{"formula": "amorphous InGaZnO4 (a-InGaZnO4)", "case": "In atom (bonded to 5 O; 3.24 Å from the defect) at an O vacancy holding one H (charge +1; as H on metal; the missing O was bonded to 2 Ga and 1 Zn; nearest metals Ga at 1.8 Å, Zn at 2.0 Å, Ga at 2.8 Å, In at 2.9 Å and In at 3.4 Å)", "xc": "r2SCAN meta-GGA", "remark": "not checked against measurements; a learned potential made the glass; includes a lasting rearrangement of the glass; without the cell's charged background, about 0.2 eV higher per unit of positive charge; with the core hole its sign may differ", "initial-state indium 1s core-electron binding energy minus its mean value in the film without defects [eV]": 0.38, "change in the atom's initial-state In 1s binding energy on introducing the defect [eV]": -0.03}